Calculated properties

| Compound | Symmetry | Theory | Remark | B0 [GPa] |
|---|---|---|---|---|
| cubic RuFeIrSi | F-43m, No. 216 | PET-OMat-S (machine-learned potential) | - | 246 |
| tetragonal Ta2NbRu2Cu | P4mm, No. 99 | PET-OMat-S (machine-learned potential) | doubtful: it relaxed to a cell whose proportions differ from the given one's by over 8% | 215 |
| hexagonal Y3PdZn3Si2 | P-62m, No. 189 | PET-OMat-S (machine-learned potential) | - | 84 |
| monoclinic YBiO4 | P2/c, No. 13 | SevenNet-0+D3(BJ) (machine-learned potential) | - | 111 |
| tetragonal Mg2AgInSe4 | I-42m, No. 121 | PBEsol | - | 50 |
| cubic Ti3Se | Pm-3n, No. 223 | SG4 | - | 126 |
| triclinic YPSe4 | P-1, No. 2 | PET-MAD-S 1.6+D3(BJ) (machine-learned potential) | - | 22 |
| trigonal La2Al2PbGe3 | P3m1, No. 156 | SevenNet-0 (machine-learned potential) | - | 52 |
| orthorhombic ordered InP0.25As0.75 | Pmn2_1, No. 31 | PET-MAD-S 1.6 (machine-learned potential) | - | 58 |
| tetragonal HgMoNi2 | P4/mmm, No. 123 | r2SCAN | - | 178 |
| orthorhombic Pd3Cu3Au2 | Cmmm, No. 65 | PET-OMAD-S (machine-learned potential) | - | 169 |
| tetragonal MnFe7Pt3Ni3 | P4mm, No. 99 | SevenNet-0 (machine-learned potential) | doubtful: the cell is unstable against strain in DFT | 185 |
| tetragonal ordered CdS0.2Se0.8 | I-4, No. 82 | PET-OMAD-S (machine-learned potential) | - | 53 |
| KSrBr3 | R-3 | PBEsol | - | 15 |
| monoclinic Mg3HfTi2N6 | C2/m, No. 12 | PBEsol | - | 205 |
| monoclinic BiSbSeTe2 | Cm, No. 8 | PET-OMat-S+D3(BJ) (machine-learned potential) | - | 34 |
| triclinic CuTa2O6 | P-1, No. 2 | PBEsol | not the ground state | 107 |
| tetragonal Mg4Sc3Ag | P4/mmm, No. 123 | SevenNet-l3i5 (machine-learned potential) | - | 52 |
| trigonal HfNb2VN4 | P3m1, No. 156 | PET-OMat-S (machine-learned potential) | - | 293 |
| rhombohedral ordered Mg0.2Cd0.8S0.6Se0.4 | R3m, No. 160 | PBEsol | - | 56 |
| monoclinic ordered Hg0.4Zn0.6Se0.6Te0.4 | Cm, No. 8 | PBEsol | - | 53 |
| tetragonal RbHI2 | I4/mcm, No. 140 | vdW-DF-cx | - | 10 |
| CrPdAg2 | P4/mmm | r2SCAN | - | 118 |
| orthorhombic Pt3PdNi2Si6 | Pmm2, No. 25 | r2SCAN | - | 182 |